Computed values

[GGA-PBEsol] ZrSc2Pt3Zn3 (Amm2): formation energy = -0.87 eV/atom
[SevenNet-l3i5 (machine-learned potential)] Mg2Pd2In3 (C2/m): formation energy = -0.43 eV/atom
[HSE] Ti6CuTe2 (P-62m): formation energy = -0.40 eV/atom
[r²SCAN] Nb3Si2 (P4/mbm): formation energy = -0.71 eV/atom
[HSE] Ru2CuAl3 (Cmmm) (remark: doubtful: it includes the strain energy of another functional's geometry): formation energy = -0.77 eV/atom
[GGA-PBEsol] Hg2Zn3Te5 (I-4m2): formation energy = -0.28 eV/atom
[r²SCAN] Na2Sb2SeS3 (Pm): formation energy = -0.75 eV/atom
[PET-OMAD-S+D3(BJ) (machine-learned potential)] Sn4PtS5Se5 (Cm), 2D sheet, 1 layer: formation energy = -0.33 eV/atom